DFT results

compound, symmetry, functional, result
CsNaHfF6, P63mc, r2SCAN+rVV10, magnetic moment 0.00 μB per atom
PtMg2SrLi2, #164, r2SCAN, formation energy -0.41 eV per atom
OsSrPH, #129, r2SCAN+rVV10, density 7.53 g/cm³; energy above competing phases 16 meV/atom; cohesive energy 4.87 eV/atom; states at Fermi level 0.19 per eV per atom
thallium antimony sulfide, #13, r2SCAN+rVV10, formation energy -0.39 eV per atom
Ba3B2Se6, #167, HSE06, calculated band gap 3.32 eV
Rb2NO2Cl, #26, a fit to the RPA's screening (on r2SCAN's bands), inverse range of the screening 1.34 Å⁻¹
α-chromia, -, r2SCAN+U, magnetic moment 0.00 μB per atom
anti-Ruddlesden–Popper Ba4As2O, I4/mmm, derived from G₀W₀@r2SCAN (with r2SCAN's spin-orbit coupling added), calculated mismatch between 1.7 eV and the gap by G0W0 with spin-orbit coupling 0.16 eV
Lu2PbC, P63/mmc, r2SCAN+rVV10, calculated band gap 0.00 eV
RuLa2I, #166, r2SCAN+rVV10, magnetic moment 0.00 μB per atom
elpasolite InKRb2F6, -, HSE06, formation energy -2.83 eV per atom
GaGeSiP, #160, HSE06, calculated least direct gap 1.70 eV